Computed values

## SnS-structured monolayer SnTe, at +2% strain along the armchair axis with the other axis held, uniform polarization reversal at fixed lattice
r2SCAN results
remark: not checked against measurements
switching barrier: 61.59 meV per 4-atom cell

## monolayer SnS in the SnS-type structure, uniform polarization reversal at fixed lattice
LDA results
remark: not checked against measurements
switching barrier: 0.76 meV per 4-atom cell

## an SnS-type monolayer of GeS, at +2% strain along the zigzag axis with the other axis held, uniform polarization reversal at fixed lattice
LDA results
remark: not checked against measurements
switching barrier: 59.14 meV per 4-atom cell

## SnS-structured monolayer GeSe, fixed-cell homogeneous polarization reversal path at a biaxial strain of +2%
LDA results
remark: not checked against measurements
switching barrier: 31.99 meV per 4-atom cell